Simulation summary

Task: estimate the r2SCAN+rVV10 result for the etch step (*Si)2SnCl2 → the surface without it + SnCl2(g) (SnCl2 leaving; once the site has reacted with 1 Cl2; Sn in place of the reacting Si atom) on Cl-terminated Si(100)-(2×1) (one Cl per dimer atom) (simulation box with 1.18 nm² in-plane area) (remark: includes the strain of a crowded layer).
Answer: zero-point correction to the reaction energy (to the separated products) -0.08 eV